| crystal | space group | case | method | remark | result |
|---|---|---|---|---|---|
| amorphous In-Ga-Zn oxide (In:Ga:Zn = 1:4:1) | - | O atom (bonded to 3 Ga; 2.22 Å from the defect) at an O vacancy holding two H (charge +2; as one H on metal and a hydroxyl; the missing O was bonded to 1 In, 1 Ga and 1 Zn; nearest metals Ga at 2.0 Å, In at 2.2 Å, Zn at 2.2 Å, Ga at 3.2 Å and Ga at 3.8 Å) | DFT (r2SCAN) | such values missed their lab check; a learned potential made the glass | quadrupole coupling C_Q of ¹⁷O 4.45 MHz; field-gradient asymmetry η 0.56 |
| amorphous In-Ga-Zn oxide (In:Ga:Zn = 2:1:1) | - | In atom (neighbours O at 2.05, 2.09, 2.12, 2.19 and 2.34 Å; nearest metal Ga at 2.95 Å; 2.66 Å from the defect) at an O vacancy (charge +1; the missing O was bonded to 2 In, 1 Ga and 1 Zn; nearest metals Ga at 2.2 Å, Zn at 2.2 Å, In at 2.4 Å, In at 2.7 Å and In at 3.2 Å) | HSE06 on r2SCAN geometries | not checked against measurements; a learned potential made the glass; this method's Ga and In couplings were 30 to 70% too small in two measured radicals; the isotropic part lacks core polarization; this form is never the stable one in HSE06 | isotropic ¹¹⁵In hyperfine coupling 315 MHz; principal ¹¹⁵In hyperfine value (smallest in size) 298 MHz; principal ¹¹⁵In hyperfine value (middle in size) 301 MHz; principal ¹¹⁵In hyperfine value (largest in size) 347 MHz |
| α-Al2O3 | R-3c | Cl on O's site next to Hf on Al's site, charge +1, spin 1/2, about C1 symmetry, nucleus: Hf with 5 O at 2.00 to 2.22 Å and 1 Cl at 2.37 Å, part of the defect and with the most spin | DD-PBE0 on HSE06 geometries | - | net spin on the atom (in its Voronoi cell) 0.639 electrons |
| Al | Fm-3m | Mg randomly substituted for Al, concentration of 25.0 per 100 host sites | LDA on PBEsol geometries | - | density of states at the Fermi level 0.41 states/(eV atom) |